DFT results

r²SCAN-D4//ωB97X-D3(BJ) gives gaseous TeCl(NCO) (name: chloro(isocyanato)tellurium) (remark: not checked against measurements) a vertical IP of 8.53 eV, an AIE of 8.47 eV, an E(neutral) − E(anion) with both at the neutral equilibrium geometry of 0.98 eV, an adiabatic electron affinity of 2.76 eV and a VDE of the anion of 3.61 eV.
LAK on r²SCAN geometries predicts that an In atom (bonded to 5 O; to 6 O without the defect; 2.79 Å from the defect) at an O vacancy holding one H (charge +1; as H on metal; the missing O was bonded to 2 In, 1 Ga and 1 Zn; nearest metals In at 2.0 Å, Zn at 2.2 Å, In at 2.8 Å, Ga at 3.3 Å and Ga at 3.5 Å) in non-crystalline InGaZnO₄ formed by cooling at 270 kelvin per picosecond (remark: such values missed their lab check, which had only other elements; a learned potential made the glass; includes a lasting rearrangement of the glass) has a ¹¹⁵In quadrupolar coupling constant C_Q of -121 MHz.
ωB97M-V//PBE0-D3(BJ) predicts that the gas-phase reaction AlH2(tBu) → AlH3 + Me2C=CH2 (remark: this method missed its lab check) has a one-step enthalpy of the transition state relative to the reactants at 298 K of 117.0 kJ mol⁻¹, a ΔG‡ (298 K, 1 bar), one step of 123 kJ mol⁻¹, a ΔG‡ (500 K, 1 bar), one step of 126 kJ mol⁻¹ and a ΔG‡ (700 K, 1 bar), one step of 128 kJ mol⁻¹.
LAK on r²SCAN geometries gives a Ga atom (neighbours O at 1.80, 1.89 and 1.89 Å; H at 1.60 Å; nearest metal Zn at 3.04 Å; 1.6 Å from the defect) at an O vacancy holding two H (charge +2; as one H on metal and a hydroxyl; the missing O was bonded to 1 Ga and 3 Zn; nearest metals Ga at 1.7 Å, Zn at 2.0 Å, Zn at 2.1 Å, Zn at 2.4 Å and Ga at 3.3 Å) in non-crystalline In–Ga–Zn oxide with [In]:[Ga]:[Zn] = 1:3:6 (remark: such values missed their lab check; a learned potential made the glass; includes a lasting rearrangement of the glass) a ⁷¹Ga C_Q of -19.6 MHz and a ηQ of 0.36.
r²SCAN predicts that Cu interstitial in hydrogenated amorphous silicon carbonitride (a-SiCN:H, 39 at.% H) (EF halfway between the valence and conduction band edges) (remark: not checked against measurements; the glass is a bond-switching model; no lower charge was tried) has a ground-state charge state of -1 e.
r²SCAN + transition-state theory with r²SCAN vibrations gives TaSi2 (P6222) (0.2 at.% excess Ta) (remark: this method missed its lab check on diffusion in compounds; a lower path may exist) an Ea(Si, ∥ c, 300 °C) for net transport, non-tracer of 1.74 eV, a log₁₀(Dc / cm² s⁻¹) for net Si transport at 100 °C (non-tracer) of -26.8, a log₁₀(Dc / cm² s⁻¹) for net Si transport at 300 °C (non-tracer) of -18.8, a log₁₀(Dc / cm² s⁻¹) for net Si transport at 400 °C (non-tracer) of -16.5, a c-axis diffusion prefactor D0 for net mass transport of Si (non-tracer) of 0.0003 cm²/s and an activation volume for net-transport (non-tracer) diffusion of Si along the c axis of 0.38 atomic volumes.
PBEsol ΔSCF on r²SCAN+rVV10 geometries predicts that a surface Zr atom (bonded to 6 O, and to N of the adsorbate; 1.5 Å below the adsorbate-free surface's top heavy atom; one of 2 alike) beside the adsorbed product of the step O-H* + ZrCp(NMe2)3 → O-Zr(C5H5)(NMe2)2* + HNMe2 on hydroxyl-covered monoclinic ZrO₂(1̄11) with a bridging OH density of 4.5 × 10¹⁴ cm⁻² (surface concentration Γ = 0.75 nm⁻²) (remark: its lab check passed, but had no case like this; its calibration, in a metal, may not carry over; the product may have lower forms; less sure for a transition metal in a compound) has a Zr 3d5/2 binding energy (referenced to the vacuum level of the adsorbate-free surface, calibrated to one measured line) of 185.73 eV.
r²SCAN+rVV10 predicts that a free-standing (0001) film of 6 cation layers cut from layered hexagonal (P63/mmc) ZnO (Miller indices referred to a 3.4 × 3.4 × 4.4 Å cell, clean surface) (remark: not checked against measurements) has a layer-averaged cation Bader charge (cation layer 1 from the surface, mean of top and bottom) of 1.27 e, a layer-averaged cation Bader charge (cation layer 2 from the surface, mean of top and bottom) of 1.29 e and a layer-averaged cation Bader charge (cation layer 3 from the surface, mean of top and bottom) of 1.29 e.